With HSE06+D3(BJ), we obtain for monoclinic NbS6V2 [Cm] (remark: doubtful: the reference from which the result counts may be unsound) an alloy formation enthalpy from the R3m parent compounds NbS2 and VS2 of -7.975 meV per atom.